Calculated properties

La5GaTe8 (I-4), neutral La vacancy (site 1 of 2), 28-atom cell; LDA; calculated largest gap near EF 0.569 eV; calculated gap between the highest occupied and lowest unoccupied levels 0.000 eV
MnFe2Ni (P4mm), (110) surface, 6.9 Å film; HISS (remark: doubtful); work function φ 4.17 eV
(100)-oriented TiSiSb surface (P4/nmm, No. 129), 5.4 Å film; vdW-DF-cx; density of electronic states g(E) within roughly 0.2 eV on either side of the Fermi level 0.802 states/eV per atom
Ni₅PdTe₆Se₂ (R3m, No. 160); mBEEF; calculated electronic band gap 0.00 eV